Computed values

Compound & Symmetry & Method & Result \\
\hline
Cs3IrNaO4 & C2/c & DFT (r2SCAN) & me* (DOS) 9.0 m0; conduction band effective density of states Nc at room temperature 6.8e+20 cm^-3; energy difference from the first conduction band to the next with the same spin 0.00 eV; valence-band density-of-states effective mass 15 m0; effective density of states in the valence band at room temperature 1.4e+21 cm^-3; separation of the two highest valence bands in the VBM spin channel 0.46 eV \\
ScTe8Zr4 & R-3m & r²SCAN+rVV10 & mean net atomic charge of Sc from Bader analysis 1.62 e; mean net atomic charge of Zr from Bader analysis 1.68 e; mean net atomic charge of Te from Bader analysis -1.04 e \\
CsCuNa2O2 & I4/mmm & hybrid DFT (HSE06) & computed E_gap 3.53 eV \\
Co3Ni & Pmm2 & DFT (r2SCAN) & color coordinate L* 87; a* -3; CIELAB yellow-blue coordinate b* 1; colour coordinate C* (CIELAB) 3 \\
Al2Ba2Sb4Sr & C2/m & r²SCAN+rVV10 & mean net atomic charge of Ba from Bader analysis 1.32 e; mean net atomic charge of Sr from Bader analysis 1.39 e; mean net atomic charge of Al from Bader analysis 1.58 e; mean net atomic charge of Sb from Bader analysis -1.79 e \\
AgAl2BrTe3 & Cm & r²SCAN+rVV10 & effective hole mass parallel to b 0.25 m0; m* of holes at 5° from the c-axis 1.4 m0; effective mass of holes at 5° to the bc-plane normal 13 m0 \\
CoLa5Sn & P4/mmm & DFT (r2SCAN) & log-log slope of magnetic moment versus volume 2.20; modulus of hydrostatic compression 40.4 GPa \\
AlLa5Zn2 & I4/mcm & DFT (r2SCAN) & m(Zn) 0.05 μB \\
Cl4CsGeRb & I4mm & r²SCAN with spin–orbit coupling & r2SCAN Eg w/ SOC 1.64 eV \\
Fe6O35V12 & P1 & r²SCAN+U & formation enthalpy -2.21 eV/atom \\
MgPt6Ge & P4/mmm & DFT (r2SCAN) & N_5d(EF) of Pt in states/(eV·Pt atom) 0.77; N_4s(EF) of Ge in states/(eV·Ge atom) 0.011; N_4p(EF) of Ge in states/(eV·Ge atom) 0.084 \\
Ag10InMg6 & P-31m & DFT (r2SCAN) & absolute value of eQV_zz/h at the indium nucleus 132 MHz; highest nuclear quadrupole resonance frequency of indium 22.1 MHz \\